IrGe (P2_13, #198); hybrid DFT (HSE06); bulk modulus B: 239 GPa
ordered MgSe0.5Te0.5 (I-42d, #122), +1.2% (001) biaxial strain; PBE0-1/3+SOC; calculated direct gap Eg,dir: 4.141 eV
NaCuC2 (P4/mmm, #123), +0.5% uniaxial deformation along [100]; rev-vdW-DF2; volume: 17.2 Å³/atom
zinc aluminate spinel, uniaxial strain ∥ [110]: -2.25%, transverse dimensions constant; DFT (LDA); energy relative to the unstrained structure: 6.177 meV atom⁻¹; uniaxial tensile stress (negative in compression): -9.179 GPa
In2AlSb3 (I-4m2, #119); DFT-PBEsol; calculated direct gap Eg,dir: 0.182 eV
PtPd3 (I4/mmm); DFT (r2SCAN); density of states within about 0.2 eV of the Fermi energy: 1.965 states/eV per atom; mean Fermi speed: 2.655 10⁵ m/s; polarization-averaged intraband plasma energy: 6.759 eV; in-plane Drude plasma frequency: 6.921 eV; unscreened plasma frequency along c: 6.423 eV; directionally averaged resistivity–mean free path product: 4.660 10⁻¹⁶ Ω m²
Si6C3Sn2Ge (Fmm2, #42); SG4; volume: 17.6 Å³/atom
PbSnO3 (C2/m); rVV10; formation energy: -1.53 eV per atom
HfMo3C2N2 (P-3m1, #164), using the NbMo3C2N2 cell parameters; DFT-PBEsol; 300 K lattice-scattering resistivity in the basal plane: 40.65 μΩ·cm; phonon-limited resistivity along the c axis at 300 K: 111.1 μΩ·cm; electron-phonon coupling strength λ: 0.600; 300 K electron mean free path: 6.251 nm
Zr2AuCu (Cmmm, #65); hybrid DFT (HSE06); bulk modulus B: 125 GPa
AuCu2In (P4/mmm); DFT-PBEsol; c13: 125.8 GPa; c33: 147.6 GPa; c44: 61.44 GPa; Poisson's ratio from the Hill-averaged bulk and shear moduli: 0.374; polycrystalline longitudinal elastic wave velocity vl: 3.931 km/s; polycrystalline shear wave velocity: 1.761 km/s
3R-tungsten disulfide; r2SCAN0; calculated direct gap Eg,dir: 3.102 eV [measured: smallest direct gap 2.06 eV (3R, 77 K, A exciton transition energy, exciton binding not added)]
L12 TiPd3 (Pm-3m, #221); optB86b-vdW; lowest optical-branch frequency at the BZ center (negative for an imaginary mode): 139.3 1/cm
BaSb (C2/m, #12); PET-OMAD-S (machine-learned potential); formation energy: -0.96 eV per atom
AuCu2Zn (P4/mmm, #123); PET-OMAD-S (machine-learned potential); volume: 13.3 Å³/atom
Ta5Pt2 (I4/mmm, #139); SOGGA; volume: 16.9 Å³/atom